At the rev-vdW-DF2 level, Ti2Te3 in R-3m, #166 shows a density of states within about 0.2 eV of the Fermi level of 1.035 states/eV per atom, a spin polarisation near the Fermi level of 58.20 % and a largest spin moment on one atom of 0.645 μB.

According to AM05, In2BNAs2 in Cm, #8 (in the In2BNP2 lattice) has a density of states within about 0.2 eV of the Fermi level of 0.085 states/eV per atom.

At the HSE03 level, FeIr4 in R-3m, #166 shows a density of states within about 0.2 eV of the Fermi level of 0.688 states/eV per atom, a spin polarisation near the Fermi level of -8.33 % and a largest spin moment on one atom of 3.425 μB.

According to OFR2, Ag3Sc2Au2Zn in P-4m2, #115 has a density of states within about 0.2 eV of the Fermi level of 0.456 states/eV per atom.

According to WC, Ag3Al5 in Cmm2, #35 has a density of states within about 0.2 eV of the Fermi level of 0.365 states/eV per atom.

According to r²SCAN, CuIn2 in R-3m, #166 has a density of states within about 0.2 eV of the Fermi level of 0.396 states/eV per atom and a mean Fermi velocity of 12.03 10⁵ m/s.

At the HSE level, L10 AuCu in P4/mmm (-2.4% uniaxial strain along [001]) shows a density of states within about 0.2 eV of the Fermi level of 0.216 states/eV per atom.

At the DFT-LDA level, InAs in I4/m, #87 (remark: doubtful) shows a density of states within about 0.2 eV of the Fermi level of 0.431 states/eV per atom.

At the HSE level, ZrAg5 in Cmmm (on the lattice of ZrPd5) shows a density of states within about 0.2 eV of the Fermi level of 0.450 states/eV per atom.

At the DFT-LDA level, RuPtNi2Ge2 in P4mm, #99 shows a density of states within about 0.2 eV of the Fermi level of 0.884 states/eV per atom and a largest spin moment on one atom of 0.000 μB.

According to GGA-PBEsol, trigonal BaSi2 in P-3m1, #164 has a density of states within about 0.2 eV of the Fermi level of 0.378 states/eV per atom and a mean Fermi velocity of 5.919 10⁵ m/s.

According to DFT-LDA, Co8N in Fm-3m, #225 (+1.5% shear, axes [001] and [110]) has a density of states within about 0.2 eV of the Fermi level of 1.222 states/eV per atom, a spin polarisation near the Fermi level of -52.58 % and a largest spin moment on one atom of 1.824 μB.